NaBiHf2O6 (Imm2) by HSE06 → formation energy -2.68 eV/atom
rhombohedral Mo$_{3}$V$_{3}$Ge$_{2}$ (R32) by MACE-MPA-0 (machine-learned potential) → formation energy -0.28 eV/atom
trigonal AgIr$_{2}$Ru$_{3}$ (P3m1) by r2SCAN → formation energy 0.15 eV/atom
hexagonal WYB$_{4}$ (P6/mmm) by LDA → formation energy -0.55 eV/atom
Ag2Ga2STe3 (C2) by PET-MAD-S 1.6 (machine-learned potential) → formation energy -0.41 eV/atom
HfW2MoSi4 (Pm) by optB88-vdW (remark: doubtful: it includes the strain energy of another functional's geometry) → formation energy -0.13 eV/atom
monoclinic Sn$_{2}$TiSe$_{6}$ (C2/m) by vdW-DF-cx → formation energy -0.58 eV/atom
tetragonal RhMo (P4/mmm) by LAK → formation energy -0.13 eV/atom
Pt2AgIn (P4/mmm) by MS1 → formation energy -0.30 eV/atom
BiSb3P4O4 (P1) by MACE-MPA-0+D3(BJ) (machine-learned potential) → formation energy -0.82 eV/atom
La2Rh4Zn5In (Cmmm) by r2SCAN → formation energy -0.56 eV/atom
rhombohedral CdPb$_{4}$Se$_{2}$Te$_{3}$ (R3m) by r2SCAN → formation energy -0.55 eV/atom
WTi2TaC4 (R3m) by MACE-MPA-0 (machine-learned potential) → formation energy -0.61 eV/atom
Sc2O2Se (P-3m1) by rVV10 → formation energy -3.07 eV/atom
fluorite-type SnO$_{2}$ (Fm$\bar{3}$m) by LAK → formation energy -1.74 eV/atom; vs lab value: SnO2 (P42/mnm): formation enthalpy -1.996 eV/atom (291 K)
monoclinic Hg$_{4}$Na$_{4}$TeSe$_{3}$ (Cm) by r2SCAN → formation energy -0.68 eV/atom
tetragonal Al$_{3}$AgRu$_{4}$Ti$_{2}$ (P4mm) by r²SCAN+rVV10 → formation energy -0.67 eV/atom
cubic YLa$_{3}$O (Pm$\bar{3}$m) by r2SCAN → formation energy -1.24 eV/atom
PtAl5 (I4/mcm) by HSE06 → formation energy -0.52 eV/atom
monoclinic Zn$_{2}$MgRb$_{2}$Se$_{4}$ (C2/m) by AM05 (remark: doubtful: it includes the strain energy of another functional's geometry) → formation energy -0.97 eV/atom
cubic InCdBa$_{2}$ (Fm$\bar{3}$m) by LDA → formation energy -0.38 eV/atom
tetragonal Ag$_{2}$RbH$_{2}$F (I4/mmm) by r2SCAN → formation energy -0.48 eV/atom
orthorhombic MoW$_{2}$Si$_{6}$ (C222) by PBEsol → formation energy -0.45 eV/atom
tetragonal Sc$_{2}$Y$_{2}$CSb$_{2}$ (I4/mmm) by rVV10 → formation energy -0.90 eV/atom